Calculated properties

low-density amorphous structure of InGaZnO$_{4}$ at 5.24 grams per cubic centimetre, In atom (bonded to 5 O; 3.30 Å from the defect) at interstitial H (charge -1; as a hydroxyl; nearest metals Zn at 2.5 Å, In at 2.7 Å, In at 2.7 Å, Zn at 3.1 Å and In at 3.3 Å)
functional: r²SCAN
remark: such values missed their lab check, which had only other elements; a learned potential made the glass; it may ionize in a larger cell; metals trap two of the electrons, and in HSE06 such forms are almost never as stable as charge +1; includes a lasting rearrangement of the glass
¹¹⁵In quadrupole coupling C_Q (eQV_zz/h): 285 MHz
electric field gradient asymmetry parameter: 0.18